First-principles data

[HSE06] IGZO in P2/m, chromium atom occupying a gallium lattice site, Ga and Zn ordered in rows, charge +2, spin 1/2, about Cs symmetry, nucleus: In with 6 O at 2.14 to 2.40 Å, 3.61 Å from the atom with the most spin: quadrupolar coupling constant CQ of ¹¹⁵In = 253 MHz, quadrupolar asymmetry parameter ηQ = 0.44, net spin within the atom's Voronoi cell = 0.000 electrons, integrated s spin density inside the atomic PAW sphere = 0.001 electrons
[PBEsol on HSE06 geometries] bixbyite indium oxide, sulfur atom occupying an oxygen lattice site, charge +1, spin 1/2, about C1 symmetry, nucleus: In with 6 O at 2.11 to 2.33 Å, 4.58 Å from the atom with the most spin (remark: this charge is never the stable one): quadrupolar coupling constant CQ of ¹¹⁵In = 124 MHz, net spin within the atom's Voronoi cell = 0.006 electrons